First-principles data

We ran r2SCAN on tetragonal Co₂MoTi₃ (P4/mmm) and found that its universal elastic anisotropy index is 0.32.
When monoclinic Au₂PdMg₈ (C2/m) is calculated with r2SCAN, the absolute value of the nuclear quadrupole coupling constant of gold is 118 MHz and the highest nuclear quadrupole resonance frequency of gold is 66.0 MHz.
When tetragonal CoFr₂Cl₅ (I4mm) is calculated with HSE06, the calculated min. direct gap is 2.01 eV and the calculated band gap with SOC is 1.68 eV.
We ran r²SCAN+rVV10 with HSE06 band edges on monolayer Bi2Te3 on ZrSiTe (remark: this method failed a lab check: a barrier's change between two contacts, against spectra) and found that its Schottky barrier to the conduction band is -0.249 eV and its Schottky barrier to the valence band is 0.687 eV.